Calculated properties

r²SCAN+SOC run on Fe7Pb in I4/mmm finished: magnetic moment per atom = 2.26 μ_B/atom
DFT-LDA run on RuCo3Ag in R3m, rhombohedral, at 4 GPa finished: calculated VBM–CBM gap = 0.00 eV